First-principles data

B2GP-PLYP-D3(BJ)//ωB97X-D3(BJ) run on gas-phase ion-pair formation e⁻ + Pt(CO)3(NH3) → Pt(CO)2(NH3)⁻ (as loosely held pieces) + CO⁺ + e⁻ (remark: not checked against measurements) finished: thermodynamic threshold energy at 0 K = 14.18 eV
ωB97M-V//ωB97X-D3(BJ) run on gas-phase ion-pair dissociation e⁻ + NH2OH → HONH⁺ + H⁻ + e⁻, parent molecule: hydroxylamine (remark: not checked against measurements) finished: thermodynamic threshold energy at 0 K = 12.27 eV
B2GP-PLYP-D3(BJ)//ωB97X-D3(BJ) run on gas-phase ion-pair dissociation e⁻ + Ir(O)H2 → Ir(O)H⁺ + H⁻ + e⁻ (remark: not checked against measurements) finished: thermodynamic threshold energy at 0 K = 11.81 eV
ωB97M-V//ωB97X-D3(BJ) run on gas-phase dissociative ionization e⁻ + Mo(O)MeCl → MoOCl + CH3⁺ + 2 e⁻ (remark: not checked against measurements) finished: thermodynamic threshold energy at 0 K = 12.55 eV
CCSD(T)//ωB97X-D3(BJ) run on gas-phase ion-pair formation e⁻ + AlCl2(NMe3) → AlCl2⁻ + NMe3⁺ + e⁻ (remark: not checked against measurements) finished: thermodynamic threshold energy at 0 K = 6.95 eV
CCSD(T)//ωB97X-D3(BJ) run on gas-phase ion-pair dissociation e⁻ + PtCl4 → PtCl3⁺ + Cl⁻ + e⁻ (remark: not checked against measurements) finished: thermodynamic threshold energy at 0 K = 8.03 eV
r2SCAN-D4//ωB97X-D3(BJ) run on the gas-phase dissociative electron attachment e⁻ + GaMe3(CO) → GaMe2(CO) + CH3⁻ (remark: not checked against measurements) finished: thermodynamic threshold energy at 0 K = 2.62 eV
B2GP-PLYP-D3(BJ)//ωB97X-D3(BJ) run on gas-phase dissociative electron attachment e⁻ + AlCl2(OEt) → AlCl2⁻ + OEt (remark: not checked against measurements; a structure keeps a stray imaginary mode) finished: thermodynamic threshold energy at 0 K = 2.61 eV